Simulation summary

1. thermal ALD cycle RhH(PF3)4 / purge / N2O / purge for Rh on Rh(111), doses: 10 Pa for 2 s then 100 Pa for 10 s, with 5 s purges: a mean-field microkinetic model on rev-vdW-DF2 (worse than guessing on published processes) (remark: this model missed its lab check; no growth of Rh, with solid RhO2 favoured; that may be false, as this functional puts deposition too far uphill; the precursor alone deposits more if its residues can form a compound) net Rh growth per cycle (300 °C) 0.026 atoms/nm², net Rh growth per cycle (400 °C) 0.047 atoms/nm²